Simulation summary

According to LAK ΔSCF on r²SCAN geometries, a Zn atom (neighbours O at 1.93, 2.00 and 2.04 Å; H at 1.69 Å; nearest metal Zn at 2.83 Å; 1.64 Å from the defect) at an O vacancy holding one H (charge +1; as H on metal; the missing O was bonded to 1 In, 1 Ga and 2 Zn; nearest metals Zn at 1.6 Å, In at 2.2 Å, Zn at 2.6 Å, Ga at 3.1 Å and In at 3.4 Å) in InGaZnO4 (amorphous, quench rate = 270 K/ps) (remark: not checked against measurements; a learned potential made the glass; includes a lasting rearrangement of the glass; without the cell's charged background, about 0.2 eV higher per unit of positive charge) has a Zn 2p core-level binding energy shift relative to the Zn average in the defect-free film of 0.07 eV.